wurtzite GaN [P63mc], P on N's site next to S on N's site, charge +1, C1 symmetry / r2SCAN meta-GGA / mean separation of the defect's phosphorus atom from 4 neighbouring gallium atoms 2.195 Å / total spin magnetic moment 0 μB